Q: What does r2SCAN+rVV10 give for NH2 adsorbed on hydroxylated β-Ga2O3(010) with 5.8 terminal OH and 5.8 bridging OH per nm² (molecular adsorbate, areal density 0.73 nm⁻²)?
A: The deformation energy of the surface is 0.30 eV, the deformation energy of the adsorbate is 0.05 eV, the interaction energy of the deformed adsorbate and surface is -1.28 eV, the nonlocal dispersion term of the adsorption energy is -0.16 eV, the zero-point energy change on adsorption is 0.12 eV and the highest harmonic wavenumber of the adsorbate is 3539 cm-1.

Task: estimate the GGA-PBEsol result for orthorhombic CaAuGa (Pnma, orthorhombic) (crystal structure from r2SCAN, cell edges b, a, c in order of increasing length).
Answer: ballistic conductance per area (across the (111) plane) 0.422 ×10¹⁵ S/m²

Q: What does r2SCAN meta-GGA give for a Zn atom (bonded to 3 O; to 4 O without the defect; 2.79 Å from the defect) at an O vacancy holding one H (charge -1; as H on metal; the missing O was bonded to 1 In and 2 Zn; nearest metals Zn at 1.9 Å, In at 2.4 Å, Zn at 2.8 Å, Ga at 3.2 Å and Ga at 3.4 Å) in reduced-density amorphous InGaZnO4 (ρ = 5.24 g cm⁻³) (remark: such values missed their lab check; a learned potential made the glass; metals trap two of the electrons, and in HSE06 such forms are almost never as stable as charge +1)?
A: The quadrupole coupling C_Q of ⁶⁷Zn is 52.1 MHz and the field-gradient asymmetry η is 0.11.

Q: What does DD-r2SCAN give for interstitial C in alpha-quartz SiO2 (P3221) (net spin 0 μB at charge +2 and 1 μB at charge +1) (remark: the same atoms are lower as another defect; one charge is never the lowest (negative U); such values missed their lab check)?
A: The relaxation energy (charge +2, from the geometry of charge +1) is 4.57 eV and the relaxation energy (charge +1, from the geometry of charge +2) is 2.44 eV.

Task: estimate the scalar-relativistic ωB97M-V result for an isolated pair of neutral Mn and Ir atoms (lowest electronic state found, relative to the separate atoms) (remark: not checked against measurements).
Answer: interaction energy (0.7 Å apart) 711.7 eV, interaction energy (0.8 Å apart) 400.4 eV and interaction energy (0.9 Å apart) 232.5 eV

Task: estimate the r2SCAN+rVV10 result for Ta(NMe2)5 adsorbed on hydroxylated monoclinic HfO2(-111), with 2.3 terminal OH and 2.3 bridging OH per nm² (coverage 0.76 per nm², reacted: TaC10H31N5 (with H from the surface, on Hf and O)) (remark: not checked against measurements; other products may be lower).
Answer: reactive adsorption energy from the gas (negative if exothermic) -2.34 eV

Q: What does LAK on r2SCAN geometries give for GaN:Zn (P6_3mc, N_Zn = 9.2×10²⁰ cm⁻³, substitutional on 2.08% of the Ga sublattice) (periodic dopants in charge state q = 0, undoped lattice parameters from r2SCAN, w/o SOC) (remark: not checked against measurements)?
A: The Fermi level below the valence band edge is 0.103 eV and the Fermi level below the conduction band edge is 2.742 eV.

Task: estimate the a collision-limit estimate on PBE0-D3(BJ) with Lindemann falloff result for the gas-phase reaction SiH3Cl → SiH2Cl + H (remark: not checked against measurements).
Answer: log10 of an upper bound on the rate constant in s⁻¹ (300 °C, in 100 Pa of N2) -19.1

Q: What does rev-vdW-DF2 give for the reaction CH3CH* → CH3C* + H* on Cu(111) (remark: this method missed its lab check)?
A: The activation barrier from the adsorbed reactant is 0.75 eV.

Q: What does PBEsol on r2SCAN+rVV10 geometries give for a short-circuited Pt(001)/PbTiO3(001)/Pt(001) capacitor with a tetragonal P4mm film (25 cation planes thick, ending in TiO2, fcc Pt strained to fit the film, abrupt single-domain model) (remark: the same calculation in r2SCAN+rVV10 missed its lab check; a band edge may be pinned at the Fermi level; includes any change in the interface's bonding)?
A: The change in the electron barrier on polarization switching (pointing away from the electrode minus toward it) is 0.44 eV.

Q: What does PBEsol on r2SCAN+rVV10 geometries give for substitutional Y_Hf defect at the (100) 180° domain wall of Pca2_1 HfO2 (no sign change of the tetragonal X2⁻ mode, polar layers in register, net charge -1, defect at fractional position (0, 0, 0) of the nonpolar parent, wall area 51 Å² per defect, wall migration by the shift-inside path (O stays in its cation tetrahedron)) (remark: not checked against measurements; the fixed cell favours places midway through a step; depends on the cell's width; uncorrected for its images' field, which can attract the wall)?
A: The barrier for the wall to step through the defect (easier direction) is 0.073 eV, the barrier for the wall to step through the defect (harder direction) is 0.074 eV, the highest overall climb for the wall to pass the defect (easier direction) is 0.389 eV and the highest overall climb for the wall to pass the defect (harder direction) is 0.393 eV.

Task: estimate the ωB97M-V//r2SCAN+rVV10 result for the reaction Mg* + SnCl4(g) → [1 Sn in Mg's place, with 2 Cl adsorbed]* + MgCl2(g) at a top Mg atom (originally bonded to 5 O) on (100)-oriented MgO with a clean surface (1.41 nm^2 surface supercell) (remark: not checked against measurements).
Answer: reaction energy of the conversion 0.04 eV

Task: estimate the HSE06//r2SCAN+rVV10 result for the reaction HCl(g) → Cl(surface) + 1/2 H2(g) on germanium (100) surface, initially bare with p(2×2) buckled dimers, with 1.6 × 10¹⁴ Cl atoms/cm² adsorbed (1.28 nm^2 surface supercell) (remark: r2SCAN+rVV10 missed its lab check on metals).
Answer: mean reaction energy (from zero up to this coverage) -1.12 eV

Task: estimate the r2SCAN on HSE06 geometries result for a Mn_{Si} center in diamond cubic Si (Fd-3m, cubic) (charge +1, spin 1, about Td symmetry, nucleus: Si with 4 Si at 2.36 Å, 7.69 Å from the atom with the most spin, mean of 12 alike) (remark: may be spin-contaminated; the isotropic part lacks core polarization).
Answer: isotropic ²⁹Si hyperfine coupling a 1.48 MHz and axial ²⁹Si hyperfine coupling b (A∥ = a + 2b) 0.69 MHz

Q: What does transition-state theory on r2SCAN+rVV10 give for the reaction Si-CH3 + HCl → Si-Cl + CH4 of one molecule with one Si-CH3 bond in carbon-doped oxide (SiCOH) with one CH3 per Si (amorphous Si22C22O33H66 model) (for one representative 1.84 Å Si–C bond, attacked Si coordinated by 3 O and 1 C, leaving C by 3 H and 1 Si, at 109°, 112° and 112° to the breaking bond) (remark: not checked against measurements; the glass is a bond-switching model; may be several orders of magnitude too high; no tunnelling or back reaction)?
A: The log10 of the rate constant in s⁻¹ (once the molecule is beside the bond, 25 °C) is -23.2 and the log10 of the rate per bond in s⁻¹ (in equilibrium with the gas at 1 bar, 25 °C) is -23.3.

Task: estimate the RPBE on rescaled rev-vdW-DF2 geometries result for subsurface C interstitial in Ir(100) (1.7 C nm⁻², minimum-energy site for 2.15 Å ≤ depth ≤ 4.3 Å) (remark: the same calculation in rev-vdW-DF2 missed its lab check on pure metals; the real surface reconstructs, unlike this one).
Answer: absorption energy (C taken from gaseous CH4 minus 2 H2, negative if exothermic) 3.67 eV and energy relative to C on the surface 2.43 eV